Simulation summary

When ZnPdZrMg (F-43m) is calculated with WC, the enthalpy of formation is -0.5 eV/atom.
We ran HSE06 on SnPbS3 (Cmcm) and found that its enthalpy of formation is -0.5 eV/atom.
When Al3CuRh (I4mm) is calculated with r2SCAN, the enthalpy of formation is -0.5 eV/atom.
When InBi (indium bismuthide) (P2/m) (P2/m atomic arrangement with 50% mixed pairs) is calculated with PBEsol, the enthalpy of formation is 0.0 eV/atom.
We ran r2SCAN+D3(BJ) on InSbSe4 (P1) (remark: doubtful: it includes the strain energy of another functional's geometry) and found that its enthalpy of formation is -0.3 eV/atom.
We ran rev-vdW-DF2 on SnSi3Sb4S4 (P1) and found that its enthalpy of formation is -0.2 eV/atom.
We ran SCAN on Ge2Cd2STe3 (P4/mmm) (remark: doubtful: it includes the strain energy of another functional's geometry) and found that its enthalpy of formation is -0.2 eV/atom.
We ran SevenNet-0 (machine-learned potential) on RuHf2Ge (P21/m) and found that its enthalpy of formation is -0.7 eV/atom.
We ran PBEsol on FeMn4Ge (Cmmm) (remark: doubtful) and found that its enthalpy of formation is -0.1 eV/atom.
We ran rVV10 on C4I4S3 (P-1) and found that its enthalpy of formation is 0.1 eV/atom.
When Sb3SeS (Cmcm) is calculated with LDA (remark: doubtful: it includes the strain energy of another functional's geometry), the enthalpy of formation is 0.1 eV/atom.
When CsKO2 (C2/c) is calculated with LAK (remark: doubtful: it includes the strain energy of another functional's geometry), the enthalpy of formation is -1.2 eV/atom.
When In2CuNi (P-6m2) is calculated with RPA@r2SCAN, the enthalpy of formation is 0.1 eV/atom.
We ran PET-OMat-S (machine-learned potential) on AuPtAs2 (P-3m1) and found that its enthalpy of formation is -0.1 eV/atom.
We ran LDA on Tl4SrBaS4 (P2/m) (remark: doubtful: it includes the strain energy of another functional's geometry) and found that its enthalpy of formation is -1.1 eV/atom.
We ran r2SCAN on Pd3Ru2Co (R32) (remark: doubtful: it includes the strain energy of another functional's geometry) and found that its enthalpy of formation is 0.2 eV/atom.